Ga5N4As (space group I-4m2), on the lattice of Al5N4As
functional: PBEsol
lowest optical phonon at the zone centre (negative if imaginary): 58.60 cm⁻¹

Cu1 Sn2 (space group I4/mcm)
functional: PBEsol
calculated band gap: 0.0 eV

Mg3Sc6HfTi2 (space group Cmmm)
functional: PET-MAD-S 1.6 (machine-learned potential)
transverse speed of sound in a polycrystal: 2.657 km/s
elastic Debye temperature: 311.5 K

C2 Si3 (space group Cm)
functional: TM
remark: doubtful: it includes the strain energy of another functional's geometry
formation energy: 0.4 eV per atom